Computed values

r²SCAN gives Ge₃SiTe₅ in P3̄ a mass density of 5.47 g/cc, a ΔE vs. competing phases of 10 meV per atom, an atomization energy per atom of 3.14 eV/atom and a Fermi-level density of states of 0.20 per eV per atom. r²SCAN+U gives the copper cadmium oxide CuCdO₂ in I4/mcm a mass density of 7.26 g/cc and a ΔE vs. competing phases of 93 meV per atom. r²SCAN+rVV10 predicts that the Ir-Cd-In compound IrCdIn in C2/c has a mass density of 13.03 g/cc, a ΔE vs. competing phases of 154 meV per atom, an atomization energy per atom of 3.88 eV/atom and a Fermi-level density of states of 0.21 per eV per atom. r²SCAN+rVV10 gives FeScGeSe5 in P21/m a mass density of 4.85 g/cc, a ΔE vs. competing phases of 49 meV per atom and an atomization energy per atom of 4.14 eV/atom. r²SCAN predicts that BeW₂CN₂ in R3m has a mass density of 12.30 g/cc and an atomization energy per atom of 6.70 eV/atom. r²SCAN predicts that BaSr₃Ti₂Tc₂O₁₂ in P4/mmm has a mass density of 5.94 g/cc, a ΔE vs. competing phases of 7 meV per atom and an atomization energy per atom of 6.11 eV/atom. r²SCAN predicts that the K-Al-Bi compound KAl₂Bi in Cmcm (non-spin-polarized) has a mass density of 4.28 g/cc, an atomization energy per atom of 2.69 eV/atom and a Fermi-level density of states of 0.274 per eV per atom. r²SCAN gives the manganese germanide Mn₃Ge₅ in P4̄n2 a mass density of 7.28 g/cc, a ΔE vs. competing phases of 151 meV per atom, an atomization energy per atom of 3.60 eV/atom and a Fermi-level density of states of 0.56 per eV per atom. r²SCAN+rVV10 gives the lanthanum aluminum selenide La₂AlSe₅ in Cm a mass density of 5.36 g/cc, a ΔE vs. competing phases of 17 meV per atom and an atomization energy per atom of 5.03 eV/atom. r²SCAN predicts that the Ni-Pd compound NiPd in P4/mmm has a mass density of 10.69 g/cc, a ΔE vs. competing phases of 43 meV per atom, an atomization energy per atom of 4.35 eV/atom and a Fermi-level density of states of 1.22 per eV per atom. r²SCAN gives the magnesium niobium oxide Mg₃NbO₅ in C2/m a mass density of 4.32 g/cc, a ΔE vs. competing phases of 54 meV per atom and an atomization energy per atom of 5.75 eV/atom. r²SCAN+U gives Co2O(PO4) in P4122 a mass density of 4.36 g/cc and a ΔE vs. competing phases of 29 meV per atom. r²SCAN+rVV10 gives LaSi3As5 in Pnma a mass density of 4.70 g/cc, a ΔE vs. competing phases of 44 meV per atom and an atomization energy per atom of 4.23 eV/atom. r²SCAN predicts that TiNb₄Te₂S₆ in P1̄ has a mass density of 5.57 g/cc, a ΔE vs. competing phases of 146 meV per atom, an atomization energy per atom of 5.16 eV/atom and a Fermi-level density of states of 0.40 per eV per atom. r²SCAN gives the lutetium ruthenium oxide Lu₂RuO₆ in Pc a mass density of 8.25 g/cc, a ΔE vs. competing phases of 43 meV per atom and an atomization energy per atom of 6.10 eV/atom. r²SCAN+U gives NaNiCoVO6 in C2 a mass density of 3.96 g/cc and a ΔE vs. competing phases of 103 meV per atom. r²SCAN gives MgAlON in Pca21 a mass density of 3.04 g/cc, a ΔE vs. competing phases of 85 meV per atom and an atomization energy per atom of 5.45 eV/atom. When CaGeO3 (Pnma) is measured, the density is 5.17 g/cm³ (perovskite). r²SCAN gives CaGeO₃ perovskite in Pnma a mass density of 5.15 g/cc, a ΔE vs. competing phases of 65 meV per atom and an atomization energy per atom of 5.37 eV/atom. Measurements on As2Se3 (amorphous, glass) find a density of 4.69 g/cm³. Measurements on As2Se3 (phase not stated) find a cohesive energy of 2.93 eV per atom (heats of formation). r²SCAN+rVV10 gives As₂Se₃ in R3̄m a mass density of 5.56 g/cc, a ΔE vs. competing phases of 36 meV per atom and an atomization energy per atom of 2.95 eV/atom. r²SCAN predicts that InTaO in C2/m has a mass density of 10.15 g/cc, a ΔE vs. competing phases of 95 meV per atom, an atomization energy per atom of 5.76 eV/atom and a Fermi-level density of states of 0.37 per eV per atom. r²SCAN+rVV10 gives CBi in P3̄ a mass density of 8.28 g/cc, a ΔE vs. competing phases of 26 meV per atom, an atomization energy per atom of 5.10 eV/atom and a Fermi-level density of states of 0.12 per eV per atom. r²SCAN+rVV10 gives Ru3AlSb4 in P-4n2 a mass density of 8.99 g/cc, a ΔE vs. competing phases of 397 meV per atom, an atomization energy per atom of 4.38 eV/atom and a Fermi-level density of states of 0.56 per eV per atom. r²SCAN+U gives the zirconium vanadium oxide ZrV₂O₅ in Cmcm a mass density of 4.58 g/cc and a ΔE vs. competing phases of 47 meV per atom. r²SCAN+rVV10 predicts that SiSe in C2/m has a mass density of 3.37 g/cc, a ΔE vs. competing phases of 41 meV per atom and an atomization energy per atom of 4.10 eV/atom. Experimentally, InSe (phase not stated) has a density of 5.55 g/cm³. r²SCAN+rVV10 predicts that monoclinic InSe in C2/m has a mass density of 6.04 g/cc, a ΔE vs. competing phases of 14 meV per atom and an atomization energy per atom of 3.31 eV/atom. r²SCAN predicts that VWCu2 in P21/m has a mass density of 11.47 g/cc, a ΔE vs. competing phases of 29 meV per atom, an atomization energy per atom of 5.12 eV/atom and a Fermi-level density of states of 0.53 per eV per atom. r²SCAN+rVV10 gives the zirconium tantalum vanadium selenide ZrTaV₂Se₆ in P2₁ a mass density of 6.80 g/cc, a ΔE vs. competing phases of 38 meV per atom, an atomization energy per atom of 5.20 eV/atom and a Fermi-level density of states of 0.25 per eV per atom. r²SCAN gives the zirconium manganese silicide ZrMnSi in Pnma a mass density of 5.94 g/cc, a ΔE vs. competing phases of -78 meV per atom, an atomization energy per atom of 5.30 eV/atom and a Fermi-level density of states of 0.24 per eV per atom. r²SCAN gives the zinc scandium molybdenum sulfide ZnScMoS₄ in Imma a mass density of 4.01 g/cc, a ΔE vs. competing phases of 86 meV per atom and an atomization energy per atom of 4.57 eV/atom. r²SCAN gives the cesium potassium osmium oxide Cs₂KOsO₆ in P4̄2₁m a mass density of 5.25 g/cc, a ΔE vs. competing phases of 30 meV per atom and an atomization energy per atom of 4.16 eV/atom. r²SCAN+rVV10 gives the gadolinium bismuth oxide GdBi₃O₆ in R3̄m a mass density of 9.21 g/cc, a ΔE vs. competing phases of 185 meV per atom and an atomization energy per atom of 4.69 eV/atom. r²SCAN+U+rVV10 predicts that LiCr₅Si₈O₂₄ in P1̄ has a mass density of 3.35 g/cc and a ΔE vs. competing phases of 49 meV per atom.